DFT results

| Formula | Symmetry | System | Method | Remark | Result |
|---|---|---|---|---|---|
| amorphous In-Zn oxide (In:Zn = 2:1) | - | O atom (neighbours Zn at 2.02 Å (which has 4 O), In at 2.10 Å (5 O), In at 2.25 Å (6 O), In at 2.28 Å (6 O); 2.65 Å from the defect) at an O vacancy holding one H (charge +1; as H on metal; the missing O was bonded to 3 In and 1 Zn; nearest metals In at 2.0 Å, Zn at 2.2 Å, In at 2.2 Å, In at 2.7 Å and Zn at 3.3 Å) | HSE06 ΔSCF on r2SCAN geometries | not checked against measurements; a learned potential made the glass; without the cell's charged background, about 0.2 eV higher per unit of positive charge | O 1s core-level binding energy shift relative to the O average in the defect-free film 0.39 eV |
| BaF2 | Fm-3m, No. 225 | CaF2 prototype, tensile axis ∥ [110], all other σ_ij = 0 | r2SCAN | - | strain energy at 1% tensile strain 0.4 meV atom⁻¹; strain energy at 2.5% tensile strain 2.6 meV atom⁻¹; strain energy at 5% tensile strain 10.0 meV atom⁻¹; strain energy at 7.5% tensile strain 21.9 meV atom⁻¹; strain energy at 10% tensile strain 37.7 meV atom⁻¹; strain energy at 12.5% tensile strain 56.8 meV atom⁻¹ |
| elementary step CH2CC* → CHCC* + H* at the Co/Si-terminated (110) surface of CoSi2 | - | - | harmonic transition-state theory on r2SCAN+rVV10//rev-vdW-DF2 | the same calculation in rev-vdW-DF2 missed its lab check on barriers | log10 of the forward rate constant in s⁻¹ at 200 °C 7.5; log10 of the forward rate constant in s⁻¹ at 300 °C 8.5; log10 of the forward rate constant in s⁻¹ at 400 °C 9.2; log10 of the reverse rate constant in s⁻¹ at 300 °C, per site at unit coverages 6.4 |
| dissociation of adsorbed SiCl2OCH3 to adsorbed CH3O and SiCl2 on Si-terminated HfSi(210) (lattice constants b < c < a) | - | - | harmonic transition-state theory on r2SCAN+rVV10//rev-vdW-DF2 | the same calculation in rev-vdW-DF2 missed its lab check on barriers | log10 of the forward rate constant in s⁻¹ at 200 °C 5.8; log10 of the forward rate constant in s⁻¹ at 300 °C 7.1; log10 of the forward rate constant in s⁻¹ at 400 °C 8.1; log10 of the reverse rate constant in s⁻¹ at 300 °C, per site at unit coverages 8.1 |
| metathesis reaction WH3(O)Cl + SiH4 → WH4(O) + SiH3Cl in the gas phase | - | - | transition-state theory with Eckart tunneling on PBE0-D3(BJ)//ωB97X-D3(BJ) | not checked against measurements | log10 of the bimolecular rate constant in cm³/(molecule·s) at 100 °C (high-pressure limit) -23.9; log10 of the bimolecular rate constant in cm³/(molecule·s) at 200 °C (high-pressure limit) -20.9; log10 of the bimolecular rate constant in cm³/(molecule·s) at 300 °C (high-pressure limit) -19.3; log10 of the bimolecular rate constant in cm³/(molecule·s) at 400 °C (high-pressure limit) -18.4 |
| Ga-substitutional Pb in freestanding ML GaSe | - | - | HSE06 | such sites, shapes and spins missed their lab check | net magnetic moment from spin at q = +1 0.0 Bohr magnetons; distance from Pb to the nearest Se atom, charge state q = +1 2.70 Å; Bader net charge on lead in charge state +1 0.69 e; net magnetic moment from spin at q = 0 1 Bohr magnetons; distance from Pb to the nearest Se atom, charge state q = 0 2.77 Å; Bader net charge on lead in charge state 0 0.69 e |
| bare Cu2O(111) | - | surface O atom (bonded to Cu, and to C and Ga of the adsorbate; 1.1 Å above the adsorbate-free surface's top heavy atom) beside reacted GaMe3 (split into C2H6Ga (on O) and CH3O (with O from the slab, with no bond to the surface)), coverage 0.81 per nm² | r2SCAN+rVV10 | another termination may be more stable; the surface is metastable, as it has a lower form; includes a rearrangement of the slab; other products may be lower | O–Cu bond length 1.84 Å; O–C(ads) bond length 1.43 Å; O–Ga(ads) bond length 1.98 Å |
| fluorinated m-HfO2(-111) at a coverage of 18.3 F atoms nm⁻² | - | surface Hf atom (bonded to 4 F and 4 O; 2.2 Å below the adsorbate-free surface's top heavy atom) beside intact adsorbed SiHMe3, θ = 0.76 nm⁻² | r2SCAN ΔSCF on r2SCAN+rVV10 geometries | its lab check passed, but had no case like this; the surface is metastable, as it has a lower form; its calibration, in a metal, may not carry over; a bond of the surface opens; less sure for a transition metal in a compound | BE(Hf 4f7/2) relative to E_vac of the surface prior to adsorption (single-line experimental calibration) 24.79 eV |
| C on As's site with added H near the interface of Al2O3 on As-terminated In0.5Ga0.5As(001) | - | interface 1 (Al2O3 on the upper As-terminated In0.5Ga0.5As(001) face), 3.8 Å into the In0.5Ga0.5As | HSE06 | one site in one model | net spin moment, q = 0 0.00 Bohr magnetons |
| amorphous Ga-Zn-O with Ga:Zn = 1:5 | - | O atom (neighbours Zn at 1.86 Å (which has 3 O), Zn at 1.99 Å (4 O), Zn at 2.05 Å (4 O), Zn at 2.08 Å (5 O); 4.0 Å from the defect) at interstitial H (charge -1; as H on metal; nearest metals Zn at 1.6 Å, Zn at 1.7 Å, Zn at 3.1 Å, Zn at 3.5 Å and Ga at 3.5 Å) | HSE06 on r2SCAN geometries | such values missed their lab check; a learned potential made the glass; usually not the lowest form at this charge; includes a lasting rearrangement of the glass | ¹⁷O C_Q -2.88 MHz; asymmetry parameter of the nuclear quadrupole interaction 0.67 |
| AlOs | Pm-3m, No. 221 | vacancy-mediated Hf diffusion, starting from Hf_Os + V_Os, lowest-energy pair with Hf moved to the Al site | PBEsol on r2SCAN geometries | the same calculation in r2SCAN missed its lab check; an upper bound | Q at fixed vacancy concentration 2.96 eV |
| ZnO | P63mc, No. 186 | substitutional Cu on the Zn site at a pure-screw threading dislocation (b = c), [0001] Burgers vector, [0001] line, energetically preferred core among those found, defect–defect distance along the line 10.4 Å | dielectric-dependent r2SCAN hybrid on r2SCAN geometries | the same calculation in r2SCAN missed its lab check in Si | defect–dislocation binding energy for q = 0, positive for attraction 1.19 eV |
| GaN | - | complex formed by an In atom occupying a Ga lattice site and the F interstitial, charge -1, atom: F with 5 Ga at 2.00 to 2.59 Å, 6 N at 2.32 to 2.46 Å and 1 In at 2.48 Å, part of the defect | PBEsol ΔSCF on r2SCAN geometries | such values missed their lab check, which had only other elements | F 1s core-level shift with respect to F_N in the +2 charge state -3.27 eV |
| SrTiO3(001) (tetragonal, TiO2-terminated), starting from the bare surface, with 2.5 O per square nanometre exchanged for 2 Cl apiece | - | periodic surface cell, 1.21 nm² in area | r2SCAN+rVV10 | from a provisional projection | arithmetic mean of the Cl-Ti ICOHP over added Cl atoms bonded to 2 Ti -2.51 eV; ⟨ICOBI⟩(Cl–Ti), added Cl, CN_Ti = 2 0.39 |
| CF3/Ir(100) | - | - | rev-vdW-DF2 | - | net atoms-in-molecules (AIM) charge of the adsorbate -0.32 e; ΔΦ_ads at an area of 1.19 nm² per adsorbate 0.29 eV; wavenumber of the stiffest harmonic adsorbate mode 992 1/cm |
| (Mg,W)-codoped Hf0.5Zr0.5O2 in the non-polar Pbcn phase, with Mg on 6.25% and W on 6.25% of cation sites | - | cell and ions relaxed to zero stress, single Hf14Zr14Mg2W2O64 SQS cell | PBEsol | not checked against measurements | total energy relative to the ferroelectric orthorhombic phase (Pca21) 54.2 meV per formula unit |
| surface reaction ZrCpCl3* + AlCl3* → ZrCpCl2* + AlCl4* on the Al-terminated (110) surface of D0_23 ZrAl3 | - | - | optB88-vdW//rev-vdW-DF2 | the same calculation in rev-vdW-DF2 missed its lab check; further bonds break past the saddle | E_TS − E_IS, with the reactants adsorbed separately as the initial state 0.52 eV |
| α-cristobalite SiO2(101) with 4.9 F per nm² | - | etch step (*O)2SiF2 + Cl(g) → (*O)SiClF2 + *O• (Cl• breaking the Si-O back bond, from the Si side; once the site has reacted with 1 HF), 1.63 nm² cell | r2SCAN+rVV10 | this method missed its lab check on barriers; semilocal DFT tends to lower or remove radicals' barriers; without the halogen atom's spin-orbit coupling | transition-state energy vs. reactants at infinite separation 1.22 eV |
| aqueous Si–N bond cleavage in Si(NH2)3-NH2 (Si3N4 cluster model) by H2O with the assistance of H3PO4 | - | with 3 extra explicit water molecules and 1 M etchant, via an associative route | PBE0-D3(BJ)/SMD//B3LYP-D4 | this method missed its lab check; the change with temperature is unreliable; ωB97M-V's Si-N barriers are far below those from measured etch rates | log10 of the per-bond transition state theory rate in s⁻¹ at 80 °C in 1 M etchant 8.0; log10 of the per-bond transition state theory rate in s⁻¹ at 160 °C in 1 M etchant 8.9 |
| pristine Mo(110) slab | - | band of the bend of CH bonded to two C and Co (mixed with the C-C stretch of CH bonded to two C and Co; the highest in wavenumber of 6 such; 2 modes per cell) at the reacting site after the step CoCp(CO)2 → Co(C5H5)(CO)* + CO*, computational cell 1.1 nm² in area | r2SCAN+rVV10 | such values missed their lab check in r2SCAN+rVV10; the product may have lower forms | intensity-weighted average harmonic wavenumber 1432 1/cm; harmonic freq. (deuterated, H → D) 1307 1/cm |
| Al(111) with one Al atom 4.7 Å below the surface replaced by Pd | - | - | RPBE on rescaled rev-vdW-DF2 geometries | the same calculation in rev-vdW-DF2 missed its lab check on pure metals | energy to replace one aluminum atom with palladium using the elemental solids as reservoirs -1.45 eV |
| cleavage of the Si-O bond in Si(CH2CH2CF3)(OH)2-OSiH3 by aqueous OH⁻, a cluster model for low-k dielectrics and silane monolayers | - | with 3 extra explicit water molecules and 1 M etchant, via an associative route | r2SCAN-D4/SMD//B3LYP-D4 | this method missed its lab check | overall free-energy barrier ΔG‡ (25 °C, largest climb from the reactants or any earlier minimum) 54.3 kJ mol⁻¹; log10 of the per-bond transition state theory rate in s⁻¹ at 25 °C in 1 M etchant 3.3 |
| Al3Nb | I4/mmm, No. 139 | Cl interstitial, other low-energy Cl position, 3 Al + 2 Nb coordination, distance to nearest ideal Al site 1.35 Å | r2SCAN+rVV10 on rescaled r2SCAN geometries | not checked against measurements | ΔE without ZPE vs. the lowest-energy r2SCAN site (Cl next to 5 Al and 1 Nb) 0.06 eV |
| F-terminated m-ZrO2(-111) (18.0 F nm⁻²) | - | ligand transfer F* + Si(CH3)3(NMe2) → NMe2* + SiF(CH3)3, which hands NMe2 to a top Zr atom (originally bonded to 5 F and 3 O), periodic surface cell, 1.33 nm² in area | r2SCAN+rVV10 | this method missed its lab check on barriers; a lower path may exist; the starting site has a lower form; the surface is metastable, as it has a lower form | reaction barrier with respect to the adsorbed reactant 1.16 eV; transition-state energy vs. reactants at infinite separation 0.53 eV; reverse barrier height referenced to the adsorbed products 0.83 eV; overall activation energy with desorption included, taken as the largest climb from any state to a later one 1.16 eV |
| 4H-SiC(000-1), with one H on each top C atom | - | etch step (*Si)3CH + F(g) → (*Si)3C• + HF(g) (F• taking H), 0.98 nm² cell | RPBE//r2SCAN+rVV10 | r2SCAN+rVV10 missed its lab check on barriers; no saddle was found; on the hexagonally stacked one of this polytype's two terraces; semilocal DFT tends to lower or remove radicals' barriers; the barrier from the intact adsorbed state is unknown | overall activation energy with desorption included, taken as the largest climb from any state to a later one 0.27 eV |
| the reaction CH2CH(O)CCH* → CHCCH(CH)O* + H* on Rh(100) | - | - | rev-vdW-DF2 | not checked against measurements | reaction energy at infinite separation of the adsorbed species -0.02 eV |
| Sn diffusion along the (10-11)[1-210] symmetric tilt grain boundary in hcp Ru | - | - | PBEsol | the same calculation in r2SCAN missed its lab check | substitutional tin energy relative to the most stable tin state there 0.00 eV; energy of the Sn_Ru–V_Ru pair relative to the most stable Sn state there 1.38 eV |
| bixbyite Y2O3 exposing an adsorbate-free (111) plane | - | surface Y atom (bonded to 5 O, and to 2 F of the adsorbate; 0.8 Å below the adsorbate-free surface's top heavy atom) beside reacted MoF6 (split into F5Mo (on O and Y) and F (on Y)), θ = 0.52 nm⁻² | HSE06 ΔSCF on r2SCAN+rVV10 geometries | its lab check passed, but had no case like this; its calibration, in a metal, may not carry over; other products may be lower; less sure for a transition metal in a compound | BE(Y 3d5/2) relative to E_vac of the surface prior to adsorption (single-line experimental calibration) 161.34 eV |
| GaN/Si3N4 heterostructure formed on the polar surfaces of GaN | - | Si atom (bonded to 3 N at 1.73 to 1.77 Å and 1 Si at 2.38 Å; 1.4 Å from the defect's centre; 5.7 Å into the amorphous Si3N4 from the interface at the N face (000-1) of GaN) at an N vacancy (charge +1; 5.3 Å into the amorphous Si3N4 from the interface at the N face (000-1) of GaN) in a stack | r2SCAN ΔSCF on HSE06 geometries | atoms' shifts narrowly missed their lab check; one small model of the interface; includes a wider rearrangement of the stack; atoms move off their sites; a bond of the stack has broken; the frozen core made Si's shifts 12% too large in test molecules | E_B − ⟨E_B⟩ for Si 2p (average taken inside the amorphous Si3N4 without the defect) -0.66 eV |
| HI* → H* + I* on RhAl(110) (Al/Rh-terminated) with 4.9 I/nm² preadsorbed | - | slab area 1.01 × 10⁻¹⁴ cm² per cell | harmonic transition-state theory on optB88-vdW//rev-vdW-DF2 | the same calculation in rev-vdW-DF2 missed its lab check on clean surfaces' barriers; an adsorbed state may be short-lived; a lower path, on which other bonds change too, may exist | log10 of the forward rate constant in s⁻¹ at 200 °C 8.7; log10 of the forward rate constant in s⁻¹ at 300 °C 9.3; log10 of the forward rate constant in s⁻¹ at 400 °C 9.8 |
| InGaZnO4 glass | - | reaction Ga-O + HBr → Ga-Br + H-O of one molecule with one Ga-O bond, product state of a bond of 1.84 Å taken as typical, attacked Ga having 4 O neighbours, leaving O having 2 Ga and 1 Zn neighbours at 118° and 122° from the bond | r2SCAN+rVV10 | a learned potential made the glass; other bonds change too; the molecule falls apart with no barrier; the attacked bond doesn't fully break | partial charge of the attacked gallium from Bader analysis 1.83 e; Bader charge on the leaving O atom -1.30 e; partial charge (Bader) on the molecule's Br -0.56 e; transferred-H Bader charge 0.64 e |
| TiC | Fm-3m | dissolved Ir, rich limits set by the pure elements or spontaneous vacancies, ignoring other compounds | optB86b-vdW on r2SCAN geometries | not checked against measurements | activation energy for interstitial diffusion at equilibrium under Ti-rich conditions, referenced to the most stable site 6.64 eV; activation energy for interstitial diffusion at equilibrium under C-rich conditions, referenced to the most stable site 7.50 eV |